Computed values

When Chevrel Mo3Se4 (10-11) (sites: 1) is calculated with RPA, on RPBE's structures (remark: relaxed again to a volume 10% larger than its try's), the E_ads(O) from the RPA is 0.57 eV.

We ran RPA, on RPBE's structures on GaRhY (010) in Pnma and found that its E_ads(O) from the RPA is -2.14 eV.

We ran RPA, on RPBE's structures on Al2PdSr2 (110) in C2/c (sites: 1) and found that its E_ads(O) from the RPA is -2.73 eV.

When Tl2Y (010) in Cmmm (sites: 1) is calculated with RPA, on RPBE's structures, the E_ads(O) from the RPA is -2.60 eV.